bare Ti(0001) substrate, ordered monolayer of the phosphonic acid C12H27O3P (R-PO(OH)2 → RPO3H* + ½ H2, R = dodecyl), 3.85 molecules per nm², 2 per cell by rev-vdW-DF2 (remark: not checked against measurements; r2SCAN+rVV10's magnetism here may be an artefact) => WF of the uncoated surface 4.57 eV
low quartz (SiO$_2$), $\mathrm{V_{Si}}$-$\mathrm{Zr_{Si}}$ pair, net spin 1 μB at charge +1 and 0 μB at charge 0 by HSE06 + one-dimensional multiphonon theory (remark: from an extrapolated curve; near or past the s-wave limit, so it only shows fast capture; such values missed their lab check badly, and real capture can be far faster) => hole capture cross section by direct multiphonon emission at 300 K for the defect in charge state 0 5.1e-15 cm², hole capture cross section by direct multiphonon emission at 150 K for the defect in charge state 0 6.5e-15 cm², hole capture cross section by direct multiphonon emission at 450 K for the defect in charge state 0 4.4e-15 cm², direct multiphonon hole capture coefficient at 300 K for the defect in charge state 0 2.9e-08 cm³/s, local Arrhenius activation energy of the cross-section for capturing a hole at charge 0, near 300 K -0.01 eV
an O vacancy with added 2 H near the interface of SiO2 on relaxed Si0.25Ge0.75(001), 0.0 Å into the amorphous SiO2 from interface 1 by DFT-r2SCAN (remark: one site in one model; one charge is only metastable; the passivant doesn't stay bonded at the defect; the same calculation in HSE06 missed its lab check) => ε(+2/+1) − E$_{VBM}$, Si$_{0.25}$Ge$_{0.75}$ -0.30 eV, ε(+2/0) − E$_{VBM}$, Si$_{0.25}$Ge$_{0.75}$ -1.81 eV, ε(+1/0) − E$_{VBM}$, Si$_{0.25}$Ge$_{0.75}$ -3.31 eV
the aqueous cleavage of the Si-Sb bond of SiF3-SbH2 (a cluster model of antimony-doped silicon) by HF2⁻, 3 further explicit waters, etchant at 1 mol/L, associative path by ωB97M-V/C-PCM//B3LYP-D4 (remark: this method missed its lab check; the vibrations don't confirm a saddle) => Gibbs energy ΔG of the Si–Sb bond-breaking transition state TS3 at 25 °C referenced to infinitely separated reactants -1.8 kJ/mol
H at a subsurface interstitial site of FM Ni(100), 1.8 H atoms/nm², most stable site 2.15 to 4.3 Å deep by rev-vdW-DF2 (remark: this method missed its lab check on pure metals) => energy with respect to surface-adsorbed H 0.59 eV
non-crystalline In-Ga oxide of metal composition In:Ga = 2:1, O atom (neighbours In at 2.05 Å (which has 6 O), In at 2.12 Å (6 O), In at 2.17 Å (6 O), In at 2.65 Å (5 O); 2.75 Å from the defect) at an O vacancy (charge 0; the missing O was bonded to 2 In and 1 Ga; nearest metals In at 1.6 Å, Ga at 1.7 Å, In at 2.6 Å, In at 3.3 Å and In at 3.6 Å), 1 eV broadening, energy scale calibrated to ZnO's measured peak by LAK with a full core hole on r2SCAN geometries (remark: such values missed their lab check; a learned potential made the glass) => O K-edge absorption onset at a cross section of 0.25 Mb 531.14 eV, center of gravity of the O K-edge absorption from 528 to 548 eV 538.17 eV, position of the 1st of 3 absorption peaks at the O K edge 533.8 eV, O K-edge absorption peak energy (2nd of 3 peaks) 536.7 eV, O K-edge XANES peak position (peak 3 of 3) 539.4 eV
Al(iPr-amd)(C2H5)2 adsorbed on Al-terminated Ni2Al3(10-11), iPr-amd: N,N'-diisopropylacetamidinate by RPBE//rev-vdW-DF2 (remark: the same calculation in rev-vdW-DF2 missed its lab check; some starts fell apart, so it may be short-lived) => surface binding energy of the adsorbate, E$_b$ (negative if bound) 0.73 eV, E$_{form}$ using solid Al and CH$_4$, NH$_3$ and H$_2$ gases as references 11.30 eV
gas-phase TS for protolytic formation of Sn(CH$_3$S)(CH$_3$)$_3$ from Sn(CH$_3$)$_4$ and CH$_3$SH with release of CH$_4$, singlet path by ωB97X-D3(BJ) => imag. freq. (abs. value) 1392 1/cm, q$_{Hirshfeld}$ (first reactant fragment) 0.18 e
cubic CaO in Fm$\bar{3}$m, in tension along [110], other stresses relaxed by DFT-r2SCAN => deformation energy ΔE at 1% strain in tension 0.8 meV/atom, deformation energy ΔE at 2.5% strain in tension 5.1 meV/atom, deformation energy ΔE at 5% strain in tension 19.4 meV/atom, deformation energy ΔE at 7.5% strain in tension 41.8 meV/atom, deformation energy ΔE at 10% strain in tension 71.0 meV/atom, deformation energy ΔE at 12.5% strain in tension 105.9 meV/atom
cubic ScN in Fm$\bar{3}$m, in tension along [111], other stresses relaxed by DFT-PBEsol (remark: past the first instability in r2SCAN) => true stress σ at a tensile strain of 40% 88.0 GPa, true stress σ at a tensile strain of 42.5% 87.7 GPa, true stress σ at a tensile strain of 45% 87.3 GPa, true stress σ at a tensile strain of 47.5% 85.9 GPa
hexagonal InN in P6$_3$mc, wurtzite structure, in shear on (0001) along [2-1-10], other stresses relaxed by RPBE => true stress in shear at 21% strain 7.88 GPa, true stress in shear at 24.5% strain 8.45 GPa, true stress in shear at 28% strain 8.67 GPa, true stress in shear at 31.5% strain 8.45 GPa
Y$_2$O$_3$(111) (bixbyite, Ia-3, fluorinated surface, 3.1 F/nm²), reaction Y(HCOO)3* → Y vacancy + Y(HCOO)3(g) at a top Y atom (originally bonded to 3 O and 3 F), 1.94 nm² cell by HSE06-D3(BJ)//r2SCAN+rVV10 (remark: not checked against measurements; a state may be metastable) => energy cost of releasing the etch product from the surface into the gas phase 7.60 eV
cubic Rh in Fm$\bar{3}$m, [1$\bar{1}$2] step on the (110) surface, unreconstructed, one layer high, from the vicinal (13 11 -1) surface with terraces 13.1 Å wide by r2SCAN+rVV10 on rescaled PBEsol geometries (remark: this method missed its lab check; not converged with the slab's thickness or the k-mesh; run without spin, though a magnetic state lies lower) => step energy per repeat unit along the edge 295 meV, step formation energy β per unit length 63.5 meV/Å
cubic ZrC in Fm$\bar{3}$m, (210) cleavage, cut between atomic planes 1.05 Å apart, with Zr and C outermost on both sides by DFT-r2SCAN => rigid decohesion energy at an opening of 1.4 Å 4.102 J/m^2, rigid decohesion energy at an opening of 1.9 Å 4.996 J/m^2, rigid decohesion energy at an opening of 2.6 Å 5.642 J/m^2, rigid decohesion energy at an opening of 3.6 Å 5.977 J/m^2, ideal work of separation (rigid, fully separated) 6.100 J/m^2
adsorbate-free Mo(110), Hf atom (bonded to 4 N) of intact adsorbed Hf(NEt2)4, coverage 0.65 per nm² by RPBE ΔSCF on r2SCAN+rVV10 geometries (remark: not checked against measurements; less sure for a transition metal in a compound) => core-level Hf 4f7/2 binding-energy shift (relative to Hf bonded to 4 N in gaseous Hf(NEt2)4, after adding the adsorbate-free surface's work function) 0.00 eV
MFM capacitor at V = 0 (film: Pca21 Hf$_{0.5}$Zr$_{0.5}$O$_2$ (111), both electrodes: Ru (0001)), 6 cation planes thick, ordered alloy, hcp Ru strained to fit the film, abrupt single-domain model, polarization counted from cubic fluorite, with Sn in place of all the outermost cations at its top interface, at the top electrode by r2SCAN+rVV10 (remark: this method missed its lab check; includes any change in the interface's bonding) => change in electron barrier height on polarisation reversal (pointing away from the electrode minus towards it) 0.36 eV, effective screening length λ$_{eff}$ 0.053 Å